r2SCAN + SOC run on FePtAs6 (C2/m) finished: valence-band spin splitting = 0.00 meV, valence-band spin-splitting coefficient α = 0.00 eV Å, spin-splitting energy ΔE (CB) = 0.00 meV, CB spin-splitting coefficient α = 0.00 eV Å
r2SCAN + SOC run on AlAsTe (P213) finished: valence-band spin splitting = 18 meV, spin-splitting energy ΔE (CB) = 4 meV
r2SCAN + SOC run on PtSe2 (R-3m) finished: valence-band spin splitting = 0.00 meV, valence-band spin-splitting coefficient α = 0.00 eV Å, spin-splitting energy ΔE (CB) = 0.00 meV, CB spin-splitting coefficient α = 0.00 eV Å
r2SCAN + SOC run on ordered Ga1.5Al0.5O3 (P-1) finished: valence-band spin splitting = 0.00 meV, valence-band spin-splitting coefficient α = 0.00 eV Å, spin-splitting energy ΔE (CB) = 0.00 meV, CB spin-splitting coefficient α = 0.00 eV Å
r2SCAN + SOC run on NaPTeO5 (P-1) finished: valence-band spin splitting = 0.00 meV, valence-band spin-splitting coefficient α = 0.00 eV Å, spin-splitting energy ΔE (CB) = 0.00 meV, CB spin-splitting coefficient α = 0.00 eV Å
r2SCAN + SOC run on C6H8N2O2 (P-1) finished: valence-band spin splitting = 0.00 meV, valence-band spin-splitting coefficient α = 0.00 eV Å, spin-splitting energy ΔE (CB) = 0.00 meV, CB spin-splitting coefficient α = 0.00 eV Å
r2SCAN + SOC run on Sr2CoTaO6 (C2/m) finished: valence-band spin splitting = 0.00 meV, valence-band spin-splitting coefficient α = 0.00 eV Å, spin-splitting energy ΔE (CB) = 0.00 meV, CB spin-splitting coefficient α = 0.00 eV Å
r2SCAN + SOC run on o-MgB12C2 finished: valence-band spin splitting = 0.00 meV, valence-band spin-splitting coefficient α = 0.00 eV Å, spin-splitting energy ΔE (CB) = 0.00 meV, CB spin-splitting coefficient α = 0.00 eV Å
r2SCAN + SOC run on FrH4I3 (C2/m) finished: valence-band spin splitting = 0.00 meV, valence-band spin-splitting coefficient α = 0.00 eV Å, spin-splitting energy ΔE (CB) = 0.00 meV, CB spin-splitting coefficient α = 0.00 eV Å
r2SCAN + SOC run on Zn4B6O13 (I-43m) finished: valence-band spin splitting = 0.00 meV, spin-splitting energy ΔE (CB) = 0.00 meV
r2SCAN + SOC run on KCdBr2F (P21/m) finished: valence-band spin splitting = 0.00 meV, valence-band spin-splitting coefficient α = 0.00 eV Å, spin-splitting energy ΔE (CB) = 0.00 meV, CB spin-splitting coefficient α = 0.00 eV Å
r2SCAN + SOC run on B4CO4 (I-4) finished: valence-band spin splitting = 0.00 meV, spin-splitting energy ΔE (CB) = 0.00 meV
r2SCAN + SOC run on Cs8In2O7 (P21/c) finished: valence-band spin splitting = 0.00 meV, valence-band spin-splitting coefficient α = 0.00 eV Å, spin-splitting energy ΔE (CB) = 0.00 meV, CB spin-splitting coefficient α = 0.00 eV Å
r2SCAN + SOC run on CaZnAs (C2/m) finished: valence-band spin splitting = 0.00 meV, valence-band spin-splitting coefficient α = 0.00 eV Å, spin-splitting energy ΔE (CB) = 0.00 meV, CB spin-splitting coefficient α = 0.00 eV Å
r2SCAN + SOC run on Si2H6S (Pbcn) finished: valence-band spin splitting = 0.00 meV, valence-band spin-splitting coefficient α = 0.00 eV Å, spin-splitting energy ΔE (CB) = 0.00 meV, CB spin-splitting coefficient α = 0.00 eV Å
r2SCAN + SOC run on Rb2MgSnCl6 (Fm-3m) finished: valence-band spin splitting = 0.00 meV, valence-band spin-splitting coefficient α = 0.00 eV Å, spin-splitting energy ΔE (CB) = 0.00 meV, CB spin-splitting coefficient α = 0.00 eV Å
r2SCAN + SOC run on C6H8ClN3O2 (P21/c) finished: valence-band spin splitting = 0.00 meV, valence-band spin-splitting coefficient α = 0.00 eV Å, spin-splitting energy ΔE (CB) = 0.00 meV, CB spin-splitting coefficient α = 0.00 eV Å
r2SCAN + SOC run on GaNbO4 (I-4) finished: valence-band spin splitting = 0.00 meV, spin-splitting energy ΔE (CB) = 0.00 meV, CB spin-splitting coefficient α = 0.07 eV Å
r2SCAN + SOC run on TaCoGe (F-43m) finished: valence-band spin splitting = 5 meV, valence-band spin-splitting coefficient α = 0.13 eV Å, spin-splitting energy ΔE (CB) = 0.00 meV
r2SCAN + SOC run on Li4VO4F (Cc) finished: valence-band spin splitting = 0.00 meV, spin-splitting energy ΔE (CB) = 0.00 meV
r2SCAN + SOC run on C20H14Cl2N2 (P-1) finished: valence-band spin splitting = 0.00 meV, valence-band spin-splitting coefficient α = 0.00 eV Å, spin-splitting energy ΔE (CB) = 0.00 meV, CB spin-splitting coefficient α = 0.00 eV Å
r2SCAN + SOC run on Na2BaSr2Sn2 (R-3m) finished: valence-band spin splitting = 0.00 meV, valence-band spin-splitting coefficient α = 0.00 eV Å, spin-splitting energy ΔE (CB) = 0.00 meV, CB spin-splitting coefficient α = 0.00 eV Å
r2SCAN + SOC run on RuSe2 (C2/m) finished: valence-band spin splitting = 0.00 meV, valence-band spin-splitting coefficient α = 0.00 eV Å, spin-splitting energy ΔE (CB) = 0.00 meV, CB spin-splitting coefficient α = 0.00 eV Å
r2SCAN + SOC run on LiAgPdCl6 (P42nm) finished: valence-band spin splitting = 8 meV, spin-splitting energy ΔE (CB) = 0.00 meV, CB spin-splitting coefficient α = 0.15 eV Å
r2SCAN + SOC run on MgTaIrZn (F-43m) finished: valence-band spin splitting = 14 meV, valence-band spin-splitting coefficient α = 0.29 eV Å, spin-splitting energy ΔE (CB) = 0.00 meV, CB spin-splitting coefficient α = 0.16 eV Å
r2SCAN + SOC run on Cs4CuAgAs2 (C2/m) finished: valence-band spin splitting = 0.00 meV, valence-band spin-splitting coefficient α = 0.00 eV Å, spin-splitting energy ΔE (CB) = 0.00 meV, CB spin-splitting coefficient α = 0.00 eV Å
r2SCAN + SOC run on Rb3PaO4 (Cmmm) finished: valence-band spin splitting = 0.00 meV, valence-band spin-splitting coefficient α = 0.00 eV Å, spin-splitting energy ΔE (CB) = 0.00 meV, CB spin-splitting coefficient α = 0.00 eV Å
r2SCAN + SOC run on BaPtF6 (R-3) finished: valence-band spin splitting = 0.00 meV, valence-band spin-splitting coefficient α = 0.00 eV Å, spin-splitting energy ΔE (CB) = 0.00 meV, CB spin-splitting coefficient α = 0.00 eV Å
r2SCAN + SOC run on LiThPdIn (F-43m) finished: valence-band spin splitting = 0.00 meV, valence-band spin-splitting coefficient α = 0.22 eV Å, spin-splitting energy ΔE (CB) = 0.00 meV
r2SCAN + SOC run on CaAg2SiTe4 (I-42m) finished: valence-band spin splitting = 18 meV, valence-band spin-splitting coefficient α = 0.44 eV Å, spin-splitting energy ΔE (CB) = 0.00 meV
r2SCAN + SOC run on CsTlZn2Cl8 (R-3) finished: valence-band spin splitting = 0.00 meV, valence-band spin-splitting coefficient α = 0.00 eV Å, spin-splitting energy ΔE (CB) = 0.00 meV, CB spin-splitting coefficient α = 0.00 eV Å
r2SCAN + SOC run on La3(TeO6)(BO3) (P63) finished: valence-band spin splitting = 1 meV, spin-splitting energy ΔE (CB) = 0.00 meV